Calculated properties

We ran DFT-r2SCAN on rhombohedral In₂Al₃N₃P₂ (R3m) (uniaxial strain ∥ [0001]: +3%) and found that its volume is 16 Å³/atom.

When cubic RuNiPtTi (F4̄3m) is calculated with DFT-r2SCAN (remark: doubtful), the volume is 14 Å³/atom.